First-principles data

Ag3Au2Y3(10-10) (P-62m), 12.8 Å thick film; TM (remark: doubtful: it includes the strain energy of another functional's geometry); surface energy 1.6 J/m2
InGeS3 (P-31m), atomically thin sheet, 1-layer-thick film; PBEsol+D3(BJ); cleavage energy 0.5 J/m2
PtFe2B2 (P4/mbm); DFT (r2SCAN); net magnetic moment 1.1 μB/atom
In2HgTe2 (P-1), neutral Te-on-In antisite (next to 6 Te), 30-atom cell, from the pure elements; SOGGA (remark: doubtful: it includes the strain energy of another functional's geometry); formation energy 0.9 eV
Ru4GeSi3 (P4/mmm); hybrid DFT (HSE06) (remark: doubtful: it includes the strain energy of another functional's geometry); formation energy -0.7 eV/atom
In2CoO4 (Fd-3m), neutral vacancy on the Co sublattice (V_Co), 28-atom supercell, referenced to the pure elements; DFT (r2SCAN); formation energy 3.8 eV
Sn3AuSb(010) (P2_1/c), 6.7 Å thick film; hybrid DFT (HSE06) (remark: doubtful: it includes the strain energy of another functional's geometry); surface energy 0.3 J/m2
TiIrCoAl (P4mm), (110) surface, 10.6 Å film; hybrid DFT (HSE06); calculated band gap 0.0 eV
V2O3 (C2/m), (100) surface, 9.9 Å film; hybrid DFT (HSE06); work function 5.0 eV; vs observed: V2O3 (R-3c): work function = 4.9 eV (photoemission spectroscopy)
Ba3SrSe3Te (Pmmm); WC (remark: doubtful: it includes the strain energy of another functional's geometry); energy of mixing from Ba4Se3Te and Sr4Se3Te in the Pmmm structure 11.74 meV/atom
ScCr2AlO6 (R3), neutral Sc vacancy, 40-atom cell; LDA+U; net spin moment of the cell 21 μB; largest spin moment on one atom 2.870 μB
CuPd6As(100) (I4/mmm), 4.0 Å thick film; DFT (r2SCAN) (remark: doubtful); density of states within about 0.2 eV of the Fermi level 0.863 states/eV per atom
WSSe (Pnma), atomically thin sheet, 3-layer-thick film; r²SCAN+D3(BJ); cleavage energy 0.5 J/m2
FeV4Ge3(100) (I4/mcm), 9.4 Å thick film; DFT-PBEsol; net magnetic moment 0.4 μB/atom
Ba2CuGa7 (P4mm), neutral Ba vacancy (next to 4 Cu and 12 Ga), 30-atom cell; hybrid DFT (HSE06); density of states within about 0.4 eV of the Fermi level 0.331 states/eV per atom
Ru2TbP2(100) (I4/mmm), 6.0 Å thick film; HISS; net magnetic moment 1.4 μB/atom
AuW(110) (Pm-3m), 18.1 Å thick film; DFT (LDA); work function 5.4 eV
IrBaO3 (P6_3mc); rVV10; calculated band gap 0.0 eV; vs observed: IrBaO3 (9R, C2/m): optical gap = 0.15 eV (single crystal, approximate, gap opening below the 180 K magnetic transition)
Al5Co4Nb (P4/mmm); optB86b-vdW; density of states within about 0.2 eV of the Fermi level 0.533 states/eV per atom
HfTa2C2 (Immm), (010) surface, 4.3 Å film; DFT-PBEsol; density of states within about 0.2 eV of the Fermi level 0.626 states/eV per atom
Nb2NiS6 (C2/m), atomically thin sheet, 1-layer-thick film; DFT (LDA); calculated band gap 0.0 eV
Ag25Ge2 (R-3m), well-separated dopants; DFT (r2SCAN); shortest distance between the two Ge atoms 5.020 Å
TaMo6 (R-3), (11-20) surface, 17.6 Å film; PET-OMat-S (machine-learned potential); surface energy 3.0 J/m2
RhSbSe4 (C2/m), atomically thin sheet, 4-layer-thick film; PET-MAD-S 1.6+D3(BJ) (machine-learned potential); cleavage energy 0.4 J/m2